Simulation summary

SnGe3Se8 (P-4)
functional: DFT-LDA
remark: doubtful: it includes the strain energy of another functional's geometry
formation enthalpy: -0.2 eV per atom

intermetallic Hf2IrAg (#123)
functional: r²SCAN
formation enthalpy: -0.4 eV per atom